Simulation summary

- Sb4SSeTe4, sheet, -2% uniaxial strain along a shortest lattice vector: DFT-PBEsol directional harmonic mean hole mass ⟨1/mh*⟩⁻¹ 0.271 m_e, ΔE vs. the undeformed cell 2.250 meV atom⁻¹, uniaxial stress (tension positive) -1.224 N/m